DFT results

[hybrid DFT (HSE06)] hexagonal As2NbZr (P63mc): computed Eg = 0.00 eV